Ba$_4$BiPO [I4mm, tetragonal] | HSE06 + SOC | undoped electrical conductivity over relaxation time at room temperature 1.6e-06 ×10¹⁸ per Ω m s
CrMnIr$_2$ [P4/mmm, tetragonal] | r²SCAN | principal EFG component V$_{zz}$ at the Mn site -0.40 ×10²¹ V/m²
Ho$_5$Au$_2$Bi [I4/mcm, tetragonal] | r²SCAN | principal EFG component V$_{zz}$ at the Au site -18.3 ×10²¹ V/m² | EFG asymmetry (Au) 0.62 | magnitude of C$_Q$(Au) 242 MHz | highest Au NQR frequency 129 MHz
TaCoRh$_2$ [P4/mmm, tetragonal] | r²SCAN | paramagnetic Curie–Weiss temperature 412 K
CsGeTaS$_5$ [P$\bar{1}$, triclinic] | r2SCAN+rVV10 shifted to the HSE06 gap | α$_{dir}$(589 nm) 11 per μm
Hf2Co6B [P4/mmm] | r2SCAN + SOC | orbital moment μ$_L$ of Hf for spins parallel to the c axis -0.015 μ_B | orbital moment μ$_L$ of B for spins parallel to the c axis 0.003 μ_B | Hf orbital magnetic moment (spin quantization axis along a) -0.013 μ_B | B orbital magnetic moment (spin quantization axis along a) 0.000 μ_B
Ba$_2$Cu$_2$Cd$_2$S$_5$ [C2/m, monoclinic], sulfur vacancy, crystallographic site 2a located at 0, 0, 0 | DD-RSH-CAM | ε(+2/0) − E$_v$ 1.40 eV | E$_c$ − ε(+2/0) 1.37 eV
CsEuI2Cl [P4/mbm] | r2SCAN+U | paramagnetic Curie–Weiss temperature -12 K
WP$_3$O$_9$ [Cc, monoclinic] | r2SCAN+U | square root of the a-axis mean-square displacement of O at 298 K 0.111 Å | u$_{rms}$(O) along b at 298 K 0.125 Å | rms displacement of O along c at 298 K 0.117 Å
monoclinic As$_2$Se$_3$ [P2$_1$/c, monoclinic] | HSE06 + SOC | 900 K thermoelectric power (TEP) without doping -9 uV/K
CoRh4Pt5 [Pmmm] | r2SCAN + SOC | orbital moment μ$_L$ of Co for spins parallel to the c axis 0.072 μ_B
Cs$_3$KAu$_2$As$_2$ [Pm, monoclinic] | r2SCAN+rVV10 | principal EFG component V$_{zz}$ at the Au site -53.6 ×10²¹ V/m² | EFG asymmetry (Au) 0.01
CaCrFeP$_2$ [I$\bar{4}$m2, tetragonal] | r2SCAN + SOC | magnetocrystalline anisotropy K 0.11 MJ/m³ | magnetic anisotropy energy (MAE) 0.028 meV per magnetic atom
Sb (0001) deposited on C40-structured VSi$_2$ (0001) | r2SCAN+rVV10 | work of adhesion W$_{ad}$ (at most 2γ_metal) 0.72 J m-2
LaAu$_2$Al$_5$ [Immm, orthorhombic] | r²SCAN | magnitude of C$_Q$(Au) 15.9 MHz | highest Au NQR frequency 8.20 MHz
NiPd$_2$Pt$_5$ [I4/mmm, tetragonal] | r2SCAN + SOC | m$_{orb}$(Ni) for M ∥ [0 1 −0.34] 0.013 μ_B | m$_{orb}$(Pd) for M ∥ [0 1 −0.34] 0.004 μ_B | m$_{orb}$(Ni) for M ∥ [0 1 0.18] 0.013 μ_B | m$_{orb}$(Pd) for M ∥ [0 1 0.18] 0.001 μ_B